PBEsol predicts that the (110) face of BaCuMnSe₃ (barium copper manganese selenide) (Cmcm) (3.8 Å film) has an EA of 4.28 eV.